Computed values

- GaFe₄CoO₈ (space group R3m, rhombohedral): r²SCAN+U calculated smallest direct gap 0.48 eV
- YbPbLi₂F₆ (space group Fm-3m, cubic): HSE06 calculated smallest direct gap 2.78 eV, theoretical density 7.51 g/cm³